DFT results

When NbRe3S4Se4 (P-6m2) is calculated with HSE06+D3(BJ), the theoretical bandgap is 0.0 eV.
When Pt3Rh (#221) (+1.2% biaxial strain parallel to (001)) is calculated with PBEsol+DMFT, the maximum dynamically screened moment of a d shell in the paramagnetic state is 0.264 μ_B, the largest instantaneous d-shell magnetic moment is 1.303 μ_B and the QP mass enhancement is 1.111.
Measurements on ZnSiO3 (phase not stated) find a formation enthalpy of -1260 kJ/mol (298 K). We ran SevenNet-l3i5+D3(BJ) (machine-learned potential) on ZnSiO3 (#62) and found that its formation energy per atom is -2.1 eV atom⁻¹.
We ran DFT-r2SCAN on SnSi7C3Ge5 (R3m) and found that its formation energy per atom is 0.3 eV atom⁻¹.